## underdense amorphous InGaZnO4 of density 4.75 g/cm³, In atom (with a share of the trapped electrons; neighbours O at 2.04, 2.10 and 2.10 Å; nearest metal Zn at 2.79 Å; 1.73 Å from the defect) at an O vacancy (charge 0; the missing O was bonded to 2 In and 1 Ga; nearest metals In at 1.7 Å, Ga at 1.7 Å, In at 1.8 Å, Zn at 3.4 Å and In at 3.8 Å)
HSE06 ΔSCF on r²SCAN geometries results
remark: not checked against measurements; a learned potential made the glass
XPS chemical shift ΔE_b of the In 3d level relative to its mean in the defect-free film: -0.18 eV